DFT results

## F on O's site in a stack of monoclinic HfO2(010) between TiN(001) electrodes with 3.7 more O per nm², 2.0 Å from the electrode's outer plane at interface 1, at a site bonded to 2 Hf + 1 Ti, 9.4×10¹³ per cm²
PBEsol results
remark: one site in one model; only its sign was checked against measurements
ΔSBH for electrons (positive = increase in effective work function): -0.13 eV